First-principles data

## Zr2Pd4HgAu (space group Cmmm)
AM05 results
density of states within about 0.4 eV of the Fermi level: 0.461 states/eV per atom

## Sc3AlSi2 (space group Immm)
DFT-r2SCAN results
density of states within about 0.4 eV of the Fermi level: 0.516 states/eV per atom